Crystal & Case & Theory & Remark & Result \\
\hline
amorphous-phase InGaZnO$_4$ & O atom (bonded to 1 In, 1 Ga and 2 Zn; 3.19 Å from the defect) at interstitial H (charge -1; as a hydroxyl; nearest metals In at 2.5 Å, Ga at 2.6 Å, Ga at 2.7 Å, In at 2.8 Å and Ga at 2.9 Å) & LAK on r2SCAN geometries & such values missed their lab check; a learned potential made the glass; metals trap two of the electrons, and in HSE06 such forms are almost never as stable as charge +1; the sign means little, as η is near 1 & ¹⁷O QCC (C_Q) 3.57 MHz \\
amorphous In-Ga oxide (In:Ga = 2:1) & O atom (bonded to 3 In and 1 Ga; 3.88 Å from the defect) at interstitial H (charge +1; as a hydroxyl; nearest metals In at 2.4 Å, In at 2.6 Å, In at 2.7 Å, In at 2.7 Å and Ga at 2.9 Å) & r2SCAN & such values missed their lab check; a learned potential made the glass; the sign means little, as η is near 1 & ¹⁷O QCC (C_Q) -1.32 MHz; asymmetry η$_Q$ of the quadrupole coupling tensor 1 \\
amorphous oxide with a metal composition of In:Ga:Zn = 2:1:1 & O atom (bonded to 2 In and 1 Ga; 2.46 Å from the defect) at interstitial H (charge -1; as a hydroxyl; nearest metals Zn at 2.4 Å, Zn at 2.5 Å, In at 2.6 Å, In at 2.8 Å and In at 3.0 Å) & r2SCAN & such values missed their lab check; a learned potential made the glass; metals trap two of the electrons, and in HSE06 such forms are almost never as stable as charge +1 & ¹⁷O QCC (C_Q) 4.44 MHz; asymmetry η$_Q$ of the quadrupole coupling tensor 0.33 \\
amorphous In-Ga-O with In:Ga = 1:2 & O atom (bonded to 1 In and 3 Ga; 3.05 Å from the defect) at an O vacancy holding two H (charge +2; as one H on metal and a hydroxyl; the missing O was bonded to 1 In and 2 Ga; nearest metals Ga at 1.8 Å, In at 2.1 Å, Ga at 2.2 Å, In at 3.3 Å and Ga at 3.6 Å) & HSE06 on r2SCAN geometries & such values missed their lab check; a learned potential made the glass; the structure isn't a minimum in HSE06 & ¹⁷O QCC (C_Q) 2.47 MHz \\
amorphous In-Ga-Zn oxide (In:Ga:Zn = 2:1:2) & O atom (bonded to 2 In and 2 Zn; 2.47 Å from the defect) at an O vacancy holding two H (charge 0; as two H on metals; the missing O was bonded to 3 In and 1 Ga; nearest metals Ga at 1.9 Å, In at 2.3 Å, In at 2.6 Å, In at 2.6 Å and Ga at 3.3 Å) & r2SCAN & such values missed their lab check; a learned potential made the glass; the sign means little, as η is near 1 & ¹⁷O QCC (C_Q) 2.03 MHz; asymmetry η$_Q$ of the quadrupole coupling tensor 0.92 \\
amorphous Ga-Zn-O with Ga:Zn = 1:5 & O atom (neighbours Ga at 1.85 Å (which has 4 O), Zn at 1.91 Å (4 O), Zn at 1.98 Å (3 O); 2.44 Å from the defect) at an O vacancy (charge 0; the missing O was bonded to 1 Ga and 3 Zn; nearest metals Zn at 1.3 Å, Zn at 1.6 Å, Zn at 1.8 Å, Ga at 2.3 Å and Zn at 3.3 Å) & HSE06 on r2SCAN geometries & such values missed their lab check; a learned potential made the glass & ¹⁷O QCC (C_Q) 3.79 MHz; asymmetry η$_Q$ of the quadrupole coupling tensor 0.28 \\
amorphous In-Ga-Zn oxide (In:Ga:Zn = 1:1:2) & O atom (bonded to 2 In, 1 Ga and 1 Zn; 3.59 Å from the defect) at interstitial H (charge -1; as H on metal; nearest metals Zn at 1.7 Å, In at 1.9 Å, Ga at 2.9 Å, Zn at 3.4 Å and Zn at 3.5 Å) & LAK on r2SCAN geometries & such values missed their lab check; a learned potential made the glass; usually not the lowest form at this charge & ¹⁷O QCC (C_Q) -4.03 MHz \\
amorphous oxide with a metal composition of In:Ga:Zn = 5:1:3 & O atom (bonded to 3 In and 1 Zn; 2.81 Å from the defect) at an O vacancy holding one H (charge +1; as H on metal; the missing O was bonded to 2 In, 1 Ga and 1 Zn; nearest metals Ga at 2.0 Å, In at 2.3 Å, In at 2.5 Å, Zn at 2.5 Å and In at 3.4 Å) & HSE06 on r2SCAN geometries & such values missed their lab check; a learned potential made the glass & ¹⁷O QCC (C_Q) -3.54 MHz \\
amorphous In-Ga-O with In:Ga = 3:1 & O atom (bonded to 3 In; 2.32 Å from the defect) at interstitial H (charge +1; as a hydroxyl; nearest metals In at 2.8 Å, Ga at 2.9 Å, In at 2.9 Å, In at 3.1 Å and In at 3.1 Å) & LAK on r2SCAN geometries & such values missed their lab check; a learned potential made the glass; includes a lasting rearrangement of the glass & ¹⁷O QCC (C_Q) 4.63 MHz \\
amorphous Ga-Zn oxide (Ga:Zn = 2:1) & O atom (bonded to 3 Ga; 2.84 Å from the defect) at an O vacancy holding two H (charge +2; as one H on metal and a hydroxyl; the missing O was bonded to 3 Ga; nearest metals Ga at 1.6 Å, Ga at 2.0 Å, Ga at 2.7 Å, Ga at 3.4 Å and Ga at 3.4 Å) & HSE06 on r2SCAN geometries & such values missed their lab check; a learned potential made the glass; includes a lasting rearrangement of the glass; the sign means little, as η is near 1 & ¹⁷O QCC (C_Q) 4.86 MHz \\
amorphous In-Zn-O with In:Zn = 1:1 & O atom (bonded to 4 In at 2.07 to 2.36 Å), pristine structure from quench run 4 & HSE06 on r2SCAN geometries & such values missed their lab check; a learned potential made the glass & ¹⁷O QCC (C_Q) 3.17 MHz \\
amorphous oxide with a metal composition of In:Ga:Zn = 1:2:1 & O atom (bonded to 1 In and 2 Ga; 2.48 Å from the defect) at an O vacancy holding one H (charge -1; as H on metal; the missing O was bonded to 1 In, 1 Ga and 1 Zn; nearest metals Ga at 1.7 Å, In at 2.1 Å, Zn at 2.5 Å, Ga at 2.9 Å and Ga at 3.1 Å) & LAK on r2SCAN geometries & such values missed their lab check; a learned potential made the glass; it may ionize in a larger cell; metals trap two of the electrons, and in HSE06 such forms are almost never as stable as charge +1 & ¹⁷O QCC (C_Q) 5.01 MHz \\